1. cubic barium nickel uranium oxide (Ba2NiUO6) [Fm-3m, No. 225]: r2SCAN+U shear modulus G 59 GPa, elastic modulus 153 GPa
2. cubic NaCd13 intermetallic [Fm-3c, No. 226]: r2SCAN V/N 23.4 Å^3/atom
3. orthorhombic Be5ZnAs2Se3 [Imm2, No. 44]: TASK calculated difference between the minimum direct gap and the fundamental gap with the TASK functional 0.22 eV
4. tetragonal Sc4Ru2ZnAl intermetallic [P4/mmm, No. 123]: r2SCAN volumetric mass density 5.65 g/cm^3, decomposition energy ΔE_d (compound minus competing phases) 53 meV atom⁻¹, cohesive energy 4.76 eV atom⁻¹, N(E_F) 0.56 per eV per atom